Calculated properties

- Tm (10-10) (P6_3/mmc) on top of Sr3Ti2O7 (001) (I4/mmm): r²SCAN+rVV10 shortest interatomic distance across the interface 2.09 Å, interface dipole potential 2.25 eV
- Pt3Ge2 (001) (Pnma) on top of Cu3AsS4 (010) (Pmn2_1): r²SCAN+rVV10 shortest interatomic distance across the interface 2.16 Å, interface dipole potential -0.244 eV
- Hf (10-10) (P6_3/mmc) on top of BN (0001) (P6_3/mmc): r²SCAN+rVV10 shortest interatomic distance across the interface 2.36 Å, interface dipole potential 0.921 eV
- SrNbO3 (100) (Pnma) on top of UO3 (110) (Pm-3m), fit 2: r²SCAN+rVV10 shortest interatomic distance across the interface 1.91 Å, interface dipole potential -3.02 eV
- Ag (111) (Fm-3m) on top of WSe2 (0001) (P6_3/mmc): r²SCAN+rVV10 shortest interatomic distance across the interface 2.94 Å, interface dipole potential 0.444 eV
- YbHg (110) (Pm-3m) on top of MgWO4 (110) (P2/c): r²SCAN+rVV10 shortest interatomic distance across the interface 2.24 Å, interface dipole potential -1.65 eV
- Cu2GeTe3 (010) (Imm2) on top of Ga7Te10 (01-12) (R32): r²SCAN+rVV10 shortest interatomic distance across the interface 2.58 Å, interface dipole potential -0.625 eV
- Nb (111) (Im-3m) on top of Y2SiO5 (11-1) (C2/c), fit 2: r²SCAN+rVV10 shortest interatomic distance across the interface 2.06 Å, interface dipole potential 1.73 eV
- Sb2Te (0001) (P-3m1) on top of Li2O (111) (Fm-3m): r²SCAN+rVV10 shortest interatomic distance across the interface 2.89 Å, interface dipole potential 0.547 eV
- Co2AlSi2 (11-20) (P-3m1) on top of Ga2AsP (100) (P-4m2) [zincblende (110)], fit 2: r²SCAN+rVV10 shortest interatomic distance across the interface 2.24 Å, interface dipole potential 0.355 eV
- Im-3m Mo(110) on Cmcm Gd3NbO7(100): r²SCAN+rVV10 shortest interatomic distance across the interface 2.09 Å, interface dipole potential 1.72 eV
- P4/mmm TiAl(110) on Cmcm AgCuS(010): r²SCAN+rVV10 shortest interatomic distance across the interface 2.44 Å, interface dipole potential -0.514 eV